Crystal	Symmetry	Theory	Result
La6CSe3S2	C2/m, monoclinic	r2SCAN+rVV10	mean atoms-in-molecules (AIM) basin volume for La 22.7 Å^3; mean atoms-in-molecules (AIM) basin volume for C 22.2 Å^3; mean atoms-in-molecules (AIM) basin volume for Se 32.7 Å^3; mean atoms-in-molecules (AIM) basin volume for S 27.8 Å^3
Fe2Ir3Zn	P4/mmm	DFT-r2SCAN	mean atoms-in-molecules (AIM) basin volume for Fe 9.2 Å^3; mean atoms-in-molecules (AIM) basin volume for Ir 17.8 Å^3; mean atoms-in-molecules (AIM) basin volume for Zn 9.8 Å^3
AgRu3O12	R3c, rhombohedral	DFT-r2SCAN	mean atoms-in-molecules (AIM) basin volume for Ag 16.4 Å^3; mean atoms-in-molecules (AIM) basin volume for Ru 11.7 Å^3; mean atoms-in-molecules (AIM) basin volume for O 17.9 Å^3
NiV2Te6	C2/m, monoclinic	r2SCAN+rVV10	mean atoms-in-molecules (AIM) basin volume for Ni 15.0 Å^3; mean atoms-in-molecules (AIM) basin volume for V 11.1 Å^3; mean atoms-in-molecules (AIM) basin volume for Te 31.5 Å^3
ScFe22B6	Fm-3m, cubic	DFT-r2SCAN	mean atoms-in-molecules (AIM) basin volume for Sc 9.2 Å^3; mean atoms-in-molecules (AIM) basin volume for Fe 11.1 Å^3; mean atoms-in-molecules (AIM) basin volume for B 9.1 Å^3
strontium hafnate	P4mm, tetragonal	DFT-r2SCAN	mean atoms-in-molecules (AIM) basin volume for Sr 17.3 Å^3; mean atoms-in-molecules (AIM) basin volume for Hf 9.5 Å^3; mean atoms-in-molecules (AIM) basin volume for O 14.4 Å^3
NiAgSb2	P-3m1, trigonal	DFT-r2SCAN	mean atoms-in-molecules (AIM) basin volume for Ni 13.3 Å^3; mean atoms-in-molecules (AIM) basin volume for Ag 19.8 Å^3; mean atoms-in-molecules (AIM) basin volume for Sb 24.6 Å^3
ZrAu6Zn5	Cmmm, orthorhombic	DFT-r2SCAN	mean atoms-in-molecules (AIM) basin volume for Zr 13.0 Å^3; mean atoms-in-molecules (AIM) basin volume for Au 20.9 Å^3; mean atoms-in-molecules (AIM) basin volume for Zn 11.9 Å^3
MnCu5Au4	C2/m, monoclinic	DFT-r2SCAN	mean atoms-in-molecules (AIM) basin volume for Mn 10.8 Å^3; mean atoms-in-molecules (AIM) basin volume for Cu 11.6 Å^3; mean atoms-in-molecules (AIM) basin volume for Au 18.6 Å^3
V6Mo5Sb	Immm, orthorhombic	DFT-r2SCAN	mean atoms-in-molecules (AIM) basin volume for V 10.9 Å^3; mean atoms-in-molecules (AIM) basin volume for Mo 17.9 Å^3; mean atoms-in-molecules (AIM) basin volume for Sb 21.5 Å^3
Ca5AuIn4	P4/mmm, tetragonal	DFT-r2SCAN	mean atoms-in-molecules (AIM) basin volume for Ca 15.2 Å^3; mean atoms-in-molecules (AIM) basin volume for Au 36.5 Å^3; mean atoms-in-molecules (AIM) basin volume for In 40.0 Å^3
C16H10F4I2N6O2	P-1, triclinic	r2SCAN+rVV10	mean atoms-in-molecules (AIM) basin volume for C 8.6 Å^3; mean atoms-in-molecules (AIM) basin volume for H 4.6 Å^3; mean atoms-in-molecules (AIM) basin volume for O 17.2 Å^3; mean atoms-in-molecules (AIM) basin volume for N 15.7 Å^3; mean atoms-in-molecules (AIM) basin volume for I 41.4 Å^3; mean atoms-in-molecules (AIM) basin volume for F 15.7 Å^3